Compound	Space group	System	Theory	Remark	Result
Co2PtNi	P4/mmm	neutral Co vacancy, 32-atom cell	GAM	-	density of states within about 0.4 eV of the Fermi level 1.156 states/eV per atom; spin polarisation near the Fermi level -74.79 %; net spin moment of the cell 38.09 μB; largest spin moment on one atom 2.012 μB
BaSr5Pd4Cd4	C2	-	PET-OMat-S (machine-learned potential)	-	bulk modulus 33 GPa
SrLaAu3	Cmcm	-	r2SCAN+SOC	-	density of states within about 0.2 eV of the Fermi level 0.507 states/eV per atom
AuK2AsS4	P21/m, no. 11	-	r²SCAN	-	calculated widest gap near the Fermi level 1.207 eV; calculated gap between filled and empty levels 1.207 eV
TlRbCsSb	Imm2, no. 44	(010) slab, 9.3 Å film	HSE06	-	surface energy 0.20 J/m²
hexagonal LaH3O3	P63/m, no. 176	neutral point defect H(i), 28-atom cell	r2SCANh	-	calculated widest gap near the Fermi level 3.670 eV; calculated gap between filled and empty levels 1.050 eV; net spin moment of the cell 1 μB; largest spin moment on one atom 0.031 μB
VCs2F4	I4/mmm, no. 139	(100) slab, 4.2 Å film	HSE06	not the ground state	ionization potential 2.65 eV
Sn3Se4	C2/m, no. 12	(001) slab, 6.2 Å film	HSE06	-	electron affinity 3.78 eV